{"formula": "a-Si₂₉.₈B₇.₅O₄₆.₄N₁₆.₃", "xc": "r²SCAN+rVV10", "remark": "a learned potential made the glass; the cells have voids", "electronic dielectric constant": 2.50, "static dielectric constant ε0": 4.44}
{"formula": "a-Si₁₉.₉Ca₁₁.₆B₈.₄O₅₂.₃N₇.₈", "xc": "r²SCAN+rVV10", "remark": "a learned potential made the glass", "electronic dielectric constant": 2.65, "static dielectric constant ε0": 7.45}